r²SCAN predicts that Mo8Ni3N12 (P312, No. 149) (remark: the magnetic order is undecided) has a highest magnetic moment on any atom of 1.30 Bohr magnetons, a saturation magnetization of 0.05 T, an abs(P(EF)) of 29 % and a min(E_non-FM) − EFM of -15 meV per magnetic atom.
r²SCAN gives BaB3C2N (C2/c, No. 15) an average volume per atom of 13 A^3/atom.
r2SCAN+rVV10 gives Ag2Nb2S5 (Pnma) a theoretical Eg of 0.3 eV.
r2SCANh predicts that BaB5O7N (P21, No. 4) has a theoretical Eg of 8.4 eV.
r²SCAN predicts that FeBiO4 (I41md, No. 109) has a maximum altermagnetic splitting ΔE_max of 0.80 eV, a mean altermagnetic spin-splitting energy ⟨ΔE⟩ of 0.161 eV and an energy of the lowest non-altermagnetic order relative to the lowest altermagnetic order of 26.6 meV per magnetic atom.
r²SCAN predicts that Ir24Ho8B5 (Pm-3m, No. 221) (plane: (1 1 1), along: 1 1 -2) has an ideal shear stress τ_max of 13.5 GPa and a γ at τ_max of 18 %.
HSE gives ClF·HF (P21, No. 4) a theoretical Eg of 4.6 eV.
r²SCAN predicts that NiMn5Si6 (P3, No. 143) has a highest magnetic moment on any atom of 2.30 Bohr magnetons, a saturation magnetization of 0.76 T, an abs(P(EF)) of 75 % and a min(E_non-FM) − EFM of 21 meV per magnetic atom.
r²SCAN gives AlBeScC2 (P3m1, No. 156) an average volume per atom of 10 A^3/atom.
r²SCAN gives the (041) facet of CoTa3B3 (Cmcm, No. 63) a surface energy per unit area of 3.6 J/m².
G0W0 with the Bethe-Salpeter equation (from r2SCAN) predicts that NbSnO3F (Pna21, No. 33) has a lowest G₀W₀-BSE excitation energy at Q = 0 of 3.69 eV and a theoretical exciton binding energy Eb accounted for in the optical band gap of 0.58 eV.
r2SCAN+rVV10 predicts that Ge3Se7 (P-1, No. 2) has a theoretical direct band gap of 1.60 eV.
r2SCAN+U predicts that TiNi2BaO6 (Cm, No. 8) has a formation energy per atom of -2.2 eV atom⁻¹.
r2SCAN+U gives CoRuO3 (P-1) a highest magnetic moment on any atom of 2.47 Bohr magnetons and a saturation magnetization of 0.22 T.
G0W0 from HSE06 with spin-orbit coupling gives GaSn3Sb (C2/m) (start: HSE06) a classification margin from one-shot GW of 0.26 eV, a signed inversion gap at the G0W0 level (negative when bands are inverted) of -0.26 eV and a persistent inversion energy in the single-shot GW approximation of -0.26 eV.
r²SCAN gives Cu5Fe3 (P4/mmm, No. 123) a mass density of 8.61 g/cm³, an energy above the lowest-energy combination of other phases of 109 meV atom⁻¹, a cohesive energy per atom of 4.07 eV atom⁻¹ and an electronic DOS g(EF) of 0.52 per eV per atom.
r²SCAN predicts that the (001) facet of D8m Cr5Si3 has a work function of 4.2 eV.
r²SCAN predicts that VSi17N24 (Pm, No. 6) has a bulk modulus of 249 GPa.
r²SCAN gives Y3N (P63/mmc, No. 194) a formation energy per atom of -0.9 eV atom⁻¹.
r²SCAN predicts that Fe2BaGeSe6 (P-1, No. 2) has a mass density of 4.69 g/cm³, an energy above the lowest-energy combination of other phases of 26 meV atom⁻¹, a cohesive energy per atom of 3.83 eV atom⁻¹ and an electronic DOS g(EF) of 0.24 per eV per atom.
r²SCAN gives CrAlSc3N5 (P3m1, No. 156) a mass density of 4.36 g/cm³, an energy above the lowest-energy combination of other phases of 143 meV atom⁻¹ and a cohesive energy per atom of 5.98 eV atom⁻¹.
r²SCAN predicts that TiHf2O6 (P321, No. 150) has a theoretical direct band gap of 3.76 eV.
r²SCAN predicts that Nb5Co4Ge (P2/c) has an average volume per atom of 14 A^3/atom.
r²SCAN gives 2H-CuScO2 (P63/mmc) (no spin) a mass density of 4.59 g/cm³ and a cohesive energy per atom of 5.99 eV atom⁻¹.